{"compound": "MgSc2WTe6", "space_group": "P1, #1", "method": "r2SCAN+rVV10", "average volume per atom [A^3/atom]": 29}